Calculated properties

formula & symmetry & theory & remark & net magnetic moment μ [μ_B/atom] \\
\hline
VF$_{2}$ & P2$_{1}$2$_{1}$2 & r2SCAN+U+rVV10 & the magnetic order is undecided & 0.00 \\
MgFe2Cr3O8 & R-3m & PBE+U & - & 0.00 \\
GdPd$_{7}$ & Fm-3m & r2SCAN & the magnetic order is undecided & 0.86 \\
BaRh$_{2}$B$_{2}$ & I4/mmm & r2SCAN & - & 0.00 \\
Co$_{6}$RhPd & P-6m2 & r2SCAN & - & 1.54 \\
InU$_{2}$Se$_{6}$ & Immm & r2SCAN & the magnetic order is undecided & 0.00 \\
FeAlO$_{2}$ & R-3m & r2SCAN+U & - & 0.76 \\
Sr$_{2}$AuAs & P2$_{1}$/m & r2SCAN & - & 0.00 \\
ZrV$_{2}$H$_{4}$ & I4$_{1}$/a & PBE & - & 0.00 \\
Rb$_{2}$LiWCl$_{6}$ & Fm-3m & r2SCAN+rVV10 & - & 0.00 \\
Na$_{5}$FeS$_{4}$ & I-42m & r2SCAN & - & 0.00 \\
RbTl$_{3}$Te$_{4}$ & C2 & r2SCAN & - & 0.00 \\
RbLaSi(CN$_{2}$)$_{4}$ & I-4 & r2SCAN & - & 0.00 \\
CaBiF$_{7}$ & P2$_{1}$ & r2SCAN & - & 0.00 \\
Li5Mn3Sb4 & P-43m & r2SCAN & - & 1.17 \\
double perovskite La$_{2}$ZnTiO$_{6}$ & - & r2SCANh & - & 0.00 \\
LiBeBO$_{3}$ & P1 & r2SCANh & - & 0.00 \\
CuMg3AlS5 & P3m1 & HSE06 & - & 0.00 \\
W$_{9}$P & P4/nmm & PBE & - & 0.00 \\
LiBN2H6 & P1 & HSE06 & - & 0.00 \\
Rb3NiO2 & P3121 & r2SCAN & - & 0.00 \\
Na$_{2}$Se$_{2}$ & P6$_{3}$/mmc & r2SCAN & - & 0.00 \\
SnHgK$_{2}$Te$_{4}$ & I-42m & r2SCAN & - & 0.00 \\
Mg$_{2}$CoH$_{5}$ & I4mm & r2SCAN & - & 0.00 \\